Al2GaIn2P5 (I-4m2); r²SCAN+D3(BJ) (remark: doubtful: it includes the strain energy of another functional's geometry); ΔH_f: -0.52 eV per atom
Zr6PtBi2 (P-62m); OFR2; ΔH_f: -0.58 eV per atom